First-principles data

Crystal; Symmetry; System; Theory; Result
YLu; P-3m1; superlattice with a 2 + 2 repeat; DFT-PBEsol; density of states within about 0.4 eV of the Fermi level 1.552 states/eV per atom
Nb2Fe; I4/mmm; -; TPSS; "density of states within about 0.4 eV of the Fermi level 0.863 states/eV per atom; spin polarisation near the Fermi level 32.88 %; largest spin moment on one atom 1.535 μB"
MgLa2CoCd; P4/mmm; -; mBEEF; density of states within about 0.4 eV of the Fermi level 0.813 states/eV per atom
ordered MoAs0.5P0.5; Pmm2; superlattice with a 3 + 3 repeat; DFT-r2SCAN; density of states within about 0.4 eV of the Fermi level 0.422 states/eV per atom
Fe6Sc2N; P4/mmm; -; HLE17; "density of states within about 0.4 eV of the Fermi level 0.591 states/eV per atom; spin polarisation near the Fermi level -74.88 %; largest spin moment on one atom 2.495 μB"
Hf4C; Pm-3m; -; HSE03; density of states within about 0.4 eV of the Fermi level 1.032 states/eV per atom
Ir4CoPtNi2; P-4m2; superlattice with a 2 + 2 repeat; DFT-PBEsol; density of states within about 0.4 eV of the Fermi level 1.250 states/eV per atom
L12 VIr3; -; -; r²SCAN+SOC; density of states within about 0.4 eV of the Fermi level 0.617 states/eV per atom
Y2RuZnC; P4/mmm; -; HISS; density of states within about 0.4 eV of the Fermi level 0.233 states/eV per atom
LaPt4; I4/mmm; -; optPBE-vdW; density of states within about 0.4 eV of the Fermi level 1.112 states/eV per atom
Ir3Sn; Pm-3m; -; DFT-PBEsol; density of states within about 0.4 eV of the Fermi level 0.993 states/eV per atom
ordered NiZr0.5Ti0.5; Pm; superlattice with a 3 + 3 repeat; optB88-vdW; density of states within about 0.4 eV of the Fermi level 0.834 states/eV per atom